Formula	System	Functional	Result
surface obtained by adding 6.8 HF units per nm² to clean Si(100) with p(2×2) dimer buckling	recoil ejection of H from the surface, kick along the outward normal to the H atom, which has 1 H-Si bond to the surface and lies 1.88 Å below the highest atom, 1.18 nm² cell at 0 K, one trajectory after a recoil of 3.729 eV	r2SCAN molecular dynamics	restoring force on H at 42.91 fs -0.01 eV/Å; restoring force on H at 53.41 fs 0.00 eV/Å; restoring force on H at 62.41 fs 0.01 eV/Å
slab of Si0.5Ge0.5(100)-(2×1) with each dimer atom capped by a single H and HCl subsequently added at an areal density of 4.9 nm⁻²	recoil ejection of H from the surface, kick along the outward normal to the H atom, which has 1 H-Ge bond to the surface and lies 1.98 Å below the highest atom, 1.22 nm² cell at 0 K, one trajectory after a recoil of 3.443 eV	r2SCAN molecular dynamics	restoring force on H at 2.22 fs 2.87 eV/Å; restoring force on H at 5.2 fs 2.33 eV/Å; restoring force on H at 9.7 fs 0.67 eV/Å; restoring force on H at 15.96 fs 0.21 eV/Å; restoring force on H at 25.19 fs 0.03 eV/Å; restoring force on H at 33.93 fs 0.00 eV/Å